* AlY, (001) slab, about 11 Å thick, with gallium in place of the outermost aluminum: HSE06 work function Φ 3.4 eV
* Ni₂Pt₂Fe in R3m, (112̄0)-oriented surface, film thickness 5.3 Å: optB88-vdW work function Φ 4.7 eV
* L12 AgPt₃ in Pm3̄m, (311)-oriented surface, film thickness 5.9 Å: HSEsol work function Φ 5.2 eV
* Zn₂Ag₂Sr in P4/nmm, (100)-oriented surface, film thickness 4.5 Å: HISS (remark: doubtful) work function Φ 3.4 eV
* ZnPtSr in P4/nmm, (100)-oriented surface, film thickness 10.8 Å: PBEsol work function Φ 3.1 eV
* GaAg₂BaGe, (100) slab, ~9 Å thick, indexed on the ordered crystal's axes, outermost Ag replaced by Au: r²SCAN work function Φ 3.6 eV
* TaB₂ in I4₁/amd, (100)-oriented surface, film thickness 9.5 Å: N12 work function Φ 4.8 eV [expt.: TaB2 (P6/mmm): work function 4.06 eV (extrapolated to 0 K from linear high-temperature dependence)]
* Zr4AgZn in P4/mmm, (110) surface, 9.2 Å film: LDA work function Φ 4.3 eV
* VFeGa in I4mm, (110) surface, 18.1 Å film: r²SCAN+rVV10 work function Φ 4.8 eV
* V4Rh in C2/m, (001) surface, 7.9 Å film: r²SCAN work function Φ 3.9 eV
* CoIr in P3̄m1, (101̄0)-oriented surface, film thickness 6.9 Å: PBEsol work function Φ 5.2 eV
* Al₃Zr₅ in I4/mcm, (101)-oriented surface, film thickness 7.2 Å: PBEsol work function Φ 3.8 eV [expt.: Al3Zr5 (phase not stated): work function 3 eV (1550 K, approximate)]
* Pb2Sn2SeTe3 in C2/m, (010) surface, 6.7 Å film: r²SCAN+rVV10 work function Φ 4.3 eV
* ordered Ba₀.₅Sr₀.₅PtGa in P3̄m1, (112̄0)-oriented surface, film thickness 10.9 Å: PBEsol work function Φ 3.2 eV
* Mo₅V in Cmmm, (100)-oriented surface, film thickness 8.8 Å: r²SCAN work function Φ 4.6 eV
* Ga₄V₂Ca in I4/mmm, (101)-oriented surface, film thickness 4.0 Å: rMS-RPBEl work function Φ 4.4 eV
* Sc6Rh5Ge in Immm, (001) surface, 13.7 Å film: LDA work function Φ 3.5 eV
* hexagonal SnNi₃, (101̄0)-oriented surface, film thickness 9.1 Å: r²SCAN work function Φ 4.5 eV
* Zn₂Ni₆N, (111) slab, ~12 Å thick, indexed on the ordered crystal's axes, outermost Ni replaced by Cu: r²SCAN work function Φ 4.9 eV
* Al₃Co₄Ta in I4/mmm, (100)-oriented surface, film thickness 8.2 Å: PBEsol work function Φ 4.9 eV
* AlPd₂LaMg in P4/nmm, (100)-oriented surface, film thickness 10.7 Å: MVS work function Φ 3.5 eV
* In₆Co₄Ca in I4̄2m, (001)-oriented surface, film thickness 4.8 Å: HISS (remark: doubtful) work function Φ 4.1 eV
* Bi₂AsSe in R3̄m, (112̄0)-oriented surface, film thickness 10.2 Å: PBEsol (remark: doubtful) work function Φ 4.3 eV
* Nb₆CP₂ in C2/m, (110)-oriented surface, film thickness 9.5 Å: PBEsol work function Φ 3.7 eV